DFT results

compound & symmetry & method & remark & result \\
\hline
Cl₈Cs₂Mn₃ & C2/m & r2SCAN+U+rVV10 & - & field gradient Vzz (Cs) -12.1 ×10²¹ V/m²; field gradient's asymmetry (Cs) 0.29; quadrupole coupling size (Cs) 1.00 MHz; highest NQR line (Cs) 0.213 MHz \\
La₂NiS & Cmcm & r2SCAN meta-GGA & metallic, and in good metals electrons carry most of the heat & bulk over shear modulus 2.55; longitudinal sound speed 3.79 km/s; transverse sound speed 1.92 km/s; mean sound speed 2.16 km/s; Debye temperature 220 K; minimum lattice thermal conductivity 0.50 W/(m K) \\
ScHf2Ir4Zn & R-3m & r2SCAN meta-GGA & - & nearest neighbours (Hf–Ir) 2.71 Å; nearest neighbours (Sc–Ir) 2.74 Å; nearest neighbours (Ir–Zn) 2.77 Å \\
F₂Pd & Pa3̄ & r2SCAN meta-GGA & - & magnetic moment 0.00 μB/atom \\